Computed values

We ran PBEsol on HSE06 geometries on N on O's site next to N on O's site in monoclinic HfO2 (P21/c) (charge +1, spin 1/2, on the O site with 3 Hf at a mean 2.08 Å and the O site with 3 Hf at a mean 2.08 Å, about C1 symmetry, nucleus: Hf with 5 O at 2.09 to 2.17 Å and 2 N at 2.10 to 2.19 Å, 2.1 Å from the atom with the most spin) (remark: the isotropic part lacks core polarization) and found that its A_iso(¹⁷⁷Hf) is -7.80 MHz and its axial part (A∥ − A_iso)/2 of the ¹⁷⁷Hf hyperfine tensor is 1.70 MHz.